Within transition-state theory on r²SCAN+rVV10, a single Au adatom at a close-packed step on vicinal Cu(100) (remark: this method missed its lab check on barriers; the prefactor is assumed, and may be tenfold off) is found to have an interlayer mass-transport rate per path, exchange mechanism, downward, at 25 °C of 1.7 s⁻¹, an interlayer mass-transport rate per path, exchange mechanism, downward, at 100 °C of 460 s⁻¹, an interlayer mass-transport rate per path, exchange mechanism, downward, at 250 °C of 270000 s⁻¹ and an interlayer mass-transport rate per path, exchange mechanism, downward, at 400 °C of 9.2e+06 s⁻¹.
Within DD-PBE0 on HSE06 geometries, a pair made of a carbon interstitial and germanium on a lattice site in diamond cubic Si (Fd-3m, No. 227) (charge +1, spin 1/2, about Cs symmetry, nucleus: Si with 4 Si at 2.29 to 2.36 Å, 3.39 Å from the atom with the most spin, mean of 2 alike) (remark: sensitive to the k-mesh; rough, as it's sensitive to the k-mesh; the isotropic part lacks core polarization) is found to have an isotropic hyperfine constant a(²⁹Si) of -33.4 MHz and an anisotropic part b of the silicon-29 hyperfine interaction (where A∥ = a + 2b) of -5.09 MHz.
the reaction between surface-bound NH3 and one oxygen adatom that leaves NH2 and OH adsorbed on the Si-terminated (10-11) face of hexagonal MoSi2 was studied in harmonic transition-state theory on RPBE//rev-vdW-DF2 (remark: a lower minimum lies just before the saddle), where its common logarithm of the rate constant of the forward reaction in s⁻¹ per site, at 200 °C and unit coverages equals 11.8, its common logarithm of the rate constant of the forward reaction in s⁻¹ per site, at 300 °C and unit coverages equals 11.9 and its common logarithm of the rate constant of the forward reaction in s⁻¹ per site, at 400 °C and unit coverages equals 11.9.
Within ωB97M-V/C-PCM//B3LYP-D4, the reaction of the silicon oxynitride model cluster Si(OSiH3)2(NH2)-NHSiH3 with aqueous F⁻ to break the Si–N bond (3 additional explicit water molecules, 1 M etchant, associative mechanism) (remark: this method missed its lab check) is found to have a complexation free energy at 25 °C (reactant complex minus separated reactants) of 37.0 kJ mol⁻¹, a ΔG‡(TS1) vs. separated reactants (Si–F formation, 25 °C) of 43.5 kJ mol⁻¹, a Gibbs free energy of the first intermediate (adduct) relative to the separated reactants at 25 °C of 23.0 kJ mol⁻¹, a relative Gibbs energy of TS2 (hydrogen transfer, 25 °C, separated reactants as zero) of 50.3 kJ mol⁻¹, a ΔG(IM2) relative to isolated reactants (adduct, T = 25 °C) of 42.6 kJ mol⁻¹ and a Gibbs free energy of TS3 (Si–O bond formation with H transfer) relative to the separated reactants at 25 °C of 86.6 kJ mol⁻¹.
Ruthenium–aluminum divacancy in AlRu (Pm-3m, No. 221) was studied in DFT (r2SCAN) (remark: this method missed its lab check on diffusion in compounds; its lowest form is 2 × Ru vacancy plus Ru on Al's site; uses lower magnetic states in which it wasn't relaxed), where its defect formation energy (effective), E_f^eff, for the on-stoichiometry crystal at 300 °C equals 3.69 eV.
Within DFT (r2SCAN), P42/nmc tetragonal ZrO2, Sc on 12.5% of cation sites, compensating O vacancies on 3.12% of O sites (σ = 0, single SQS configuration, Zr28Sc4O62) (remark: the same calculation in r2SCAN+rVV10 missed its lab check; the polar phase is strongly distorted) is found to have a relative energy with respect to the ferroelectric Pca2_1 phase of -6.4 meV per formula unit.
Within HSE06 ΔSCF on r²SCAN+rVV10 geometries, a C atom (in C5H7O2; bonded to H and 2 C, and to Si of the surface) of reacted acetylacetone (enol) (split into C5H7O2 (on N and Si) and H (on N)) on bare β-Si3N4 (0001) surface (surface coverage 0.67 nm⁻²) (remark: its lab check passed, but had no case like this; the surface is metastable, as it has a lower form; other products may be lower) is found to have a C 1s binding energy (referenced to the vacuum level of the adsorbate-free surface, calibrated to one measured line) of 289.90 eV.
Mn_Ga at the Ga core of the 30° Shockley partial dislocation in GaAs (F-43m, No. 216) (Burgers vector 1/6⟨112⟩, line along ⟨110⟩, glide plane (111), core structure: glide set, with its core atoms paired along the line, one defect per 16.0 Å of line) was studied in HSE06 on r²SCAN geometries (remark: the same calculation in r2SCAN missed its lab check in Si; includes the potential of a charged line, which depends on the cell), where its segregation energy to the dislocation for charge state -1, sign chosen so that positive means attraction equals 0.19 eV and its segregation energy to the dislocation for charge state +1, sign chosen so that positive means attraction equals 1.43 eV.
an H interstitial near the interface of fully strained Al0.25Ga0.75N on GaN(0001) (0.1 Å into the Al0.25Ga0.75N from interface 2, the N face, (000-1), of GaN against Al0.25Ga0.75N, bonded to 1 Ga + 1 N at charge +1, bonded to 1 Al + 2 Ga at charge -1) was studied in hybrid DFT (HSE06) (remark: one site in one model; its depth differs with its charge), where its spin-only total magnetic moment of the supercell, charge state +1 equals 0.00 μB, its shortest bond length of the H atom, to N, charge state +1 equals 1.006 Å and its IAO charge of the H atom, charge state +1 equals 0.24 e.
Within optB88-vdW//rev-vdW-DF2, HCN adsorbed on Si/Ti-terminated Ti5Si3(0001) (remark: the same calculation in rev-vdW-DF2 missed its lab check on binding energies; its magnetic state may differ from rev-vdW-DF2's; the program warned about an electronic state) is found to have a Gibbs free energy change on adsorption (harmonic) at 200 °C and 10 Pa of -2.78 eV, a Gibbs free energy change on adsorption (harmonic) at 300 °C and 10 Pa of -2.51 eV and a Gibbs free energy change on adsorption (harmonic) at 400 °C and 10 Pa of -2.25 eV.
the aqueous-phase conversion of [Ru(OH)(H2O)5]⁺ to [Ru(OH)2(H2O)4] with release of H⁺ was studied in ωB97M-V/C-PCM//B3LYP-D4 with no outer waters and a literature proton hydration energy (remark: the same calculation in ωB97M-V/SMD missed its lab check), where its −log₁₀ Ka (T = 25 °C) equals 12.2.
Within RPBE, a (21-33) twin in hexagonal close-packed titanium (remark: the same calculation in r2SCAN missed its lab check; a lower structure may exist; may depend on the cell's size; the boundary is a wide layer) is found to have a grain boundary energy of 0.738 J m-2.
the gas-phase abstraction Ga(C2H5)3 + H → Ga(C2H4)(C2H5)2 + H2 was studied in r²SCAN-D4//ωB97X-D3(BJ), where its molar reaction enthalpy ΔrH at T = 298 K equals -74.7 kJ mol⁻¹.
regular Si–O bond near the interface between amorphous SiO2 and amorphous HfO2 on top of it (1.3 Å into the amorphous SiO2 from interface 1, total charge 0, reaction: Si-O + H2O → Si-OH + H-O) was studied in HISS (remark: one path at one site in one model; not checked against measurements), where its forward activation energy equals 3.94 eV, its reverse energy barrier equals 1.03 eV and its total-energy change from initial to final state equals 2.91 eV.
Within a collision-limit estimate on r²SCAN-D4//PBE0-D3(BJ), the gas-phase reaction BiH2(NHtBu) → BiH2 + NHtBu (remark: not checked against measurements) is found to have an upper limit of log10 k∞ (k∞ in s⁻¹) at 200 °C of -0.1, an upper limit of log10 k∞ (k∞ in s⁻¹) at 300 °C of 3.2 and an upper limit of log10 k∞ (k∞ in s⁻¹) at 400 °C of 5.5.
Within HSE06 on r²SCAN geometries, an O atom (bonded to 1 In, 1 Ga and 1 Zn at 1.82 to 2.16 Å) in amorphous In-Ga-Zn oxide (In:Ga:Zn = 1:3:6) (defect-free, quenched sample 1) (remark: such values missed their lab check; a learned potential made the glass) is found to have a NQCC C_Q for ¹⁷O of 4.40 MHz.